First-principles data

Calculations on Cu3As (P6322) with PBEsol (remark: without LO-TO splitting) yield a highest-frequency Γ mode without LO–TO splitting of 250 cm^-1.
With PBEsol, we obtain for In₂GaTe₃ (P3̄m1, #164) (biaxially strained by -1% in the (0001) plane) (remark: doubtful) a Drude ħω_p (c-axis component) of 6.133 eV and a ΔE vs. the undeformed cell of 1.035 meV per atom.
With r²SCAN, we obtain for NaScPb₂O₆ (R3, #146) (biaxially strained by +1% in the (101̄0) plane) a lattice parameter c of 14.89 angstrom, a mass density of 7.149 g/cc, a ⟨dNN⟩ of 2.135 angstrom, a shortest Pb–X distance (X in the first shell) of 2.125 angstrom, a longest center-to-vertex distance in the Pb coordination polyhedron of 2.298 angstrom and an out-of-plane strain normal to (101̄0) of -0.844 %.
With MACE-MPA-0 (machine-learned potential), we obtain for TiTaGaC (P3̄m1, #164) a min. optical phonon freq. at Γ (imag. as negative) of 73.54 cm^-1.
With HISS+SOC, we obtain for La₄In₄SeS (C2/m, #12) a computed band gap Eg of 0.00 eV.
Calculations on Si₅C (P3m1, #156) with GFN1-xTB (tight binding) yield a volume per atom of 18.3 Å³ per atom.
With r²SCAN, we obtain for Zr₃TaC₂N₂ (R3̄m, #166) (biaxially strained by +3% in the (0001) plane) a min. optical phonon freq. at Γ (imag. as negative) of 104.9 cm^-1.
Calculations on chalcopyrite CuGaSe₂ with r²SCAN yield an elastic stiffness coefficient c33 of 97.77 GPa, an elastic stiffness coefficient c44 of 43.92 GPa, a Voigt-Reuss-Hill Poisson ratio ν_VRH of 0.299, a vL (polycrystal) of 4.519 km/s, a transverse elastic wave velocity in the polycrystal of 2.419 km/s and a Debye temperature ΘD from the average sound velocity of 287.8 K. In the lab, it shows a Debye temperature of 262 K (chalcopyrite, calorimetric, 0 K value, low-temperature specific heat).
Calculations on NiSnGe (F-43m) with optPBE-vdW yield a min. optical phonon freq. at Γ (imag. as negative) of 137.5 cm^-1.
With PBEsol, we obtain for WMo6 (R-3m) a density of states within about 0.2 eV of the Fermi energy of 0.596 states/eV per atom, a GH of 126.7 GPa, a Young's modulus E in the Hill approximation of 331.3 GPa, an elastic stiffness coefficient c11 of 449.2 GPa, an elastic stiffness coefficient c12 of 198.5 GPa and an elastic stiffness coefficient c13 of 212.2 GPa.
With MS0, we obtain for BaSr₂Al₃Sn₃H₃ (R3, #146) (remark: doubtful: it includes the strain energy of another functional's geometry) a ΔHf of -0.57 eV/atom.
Calculations on ordered Hf₀.₅Zr₀.₅Ge (Pm, #6) with TM (remark: doubtful: it includes the strain energy of another functional's geometry) yield an alloy formation enthalpy from the Cmcm parent compounds ZrGe and HfGe of 1.486 meV per atom.